O/Pt(111) was studied in the mean of r2SCAN and BEEF-vdW, where its O adsorption energy at 1/4 ML equals -1.06 eV, its O adsorption energy from 1/4 to 1/2 ML equals -0.527 eV, its O adsorption energy from 1/2 to 1 ML equals 0.598 eV, its upright O vibration at 1/4 ML equals 461 cm⁻¹ and its energy of swapping the top two layers under oxygen equals 0.00 eV/atom.